Formula & Symmetry & Method & Remark & net magnetic moment μ [μ_B/atom] \\
\hline
CuSmGe & P4/nmm, no. 129 & r²SCAN & not the ground state & 1.90 \\